r²SCAN with half a core hole gives an O atom (of a hydroxyl; neighbours Ga at 1.92 Å (which has 4 O), Zn at 1.96 Å (4 O), Zn at 2.39 Å (5 O); H at 0.974 Å; 0.97 Å from the defect) at interstitial H (charge +1; as a hydroxyl; nearest metals Zn at 2.3 Å, Ga at 2.4 Å, Zn at 2.8 Å, Zn at 2.9 Å and Zn at 3.1 Å) in InGaZnO4 in a low-density amorphous state at 5.53 g/cm³ (spectral broadening 1 eV, measured ZnO peak used as the energy calibration standard) (remark: such values missed their lab check; a learned potential made the glass) an oxygen K-edge XAS onset (0.25 Mb cross-section threshold) of 534.52 eV, a centroid energy of the O K-edge absorption spectrum between 528 and 548 eV of 540.35 eV, an E_peak (O K-edge XAS, peak 1 of 2) of 536.8 eV and a position of the 2nd of 2 oxygen K-edge absorption peaks of 540.1 eV.